Calculated properties

CsNa2Sb (space group R3m) | DFT-r2SCAN | electron effective mass: 0.16 mₑ
ordered MgS0.25Te0.75 (space group Amm2) | TM | heat of formation: -0.95 eV/atom
Fe8In (space group I4/mmm) | PET-OMat-S (machine-learned potential) (remark: without LO-TO splitting) | highest phonon wavenumber at q = 0 (without LO–TO splitting): 316 cm-1
Au3Ag4 (space group Immm), +2.4% uniaxial strain along [010] | MACE-MPA-0 (machine-learned potential) | volume: 18.1 Å³ per atom
InBiO4 (space group Cmmm), -0.75% biaxial strain in the (001) plane | SevenNet-l3i5 (machine-learned potential) (remark: without LO-TO splitting) | highest phonon wavenumber at q = 0 (without LO–TO splitting): 610 cm-1
LuMgNO (space group P4/mmm), +3% biaxial strain in the (110) plane | DFT-r2SCAN | lowest zone-center optical phonon frequency (negative if imaginary): -65.03 cm-1
Ag2ZnSnTe4 (space group I-4) | DFT-r2SCAN | theoretical energy band gap: 0.42 eV
LaMn2AlGaGe (space group P4mm) | PBEsol+SOC | N(E) within ~0.2 eV of EF: 0.768 states/eV per atom | maximum atom-resolved spin moment: 0.945 Bohr magnetons | maximum absolute m_orb over all atomic sites: 0.018 Bohr magnetons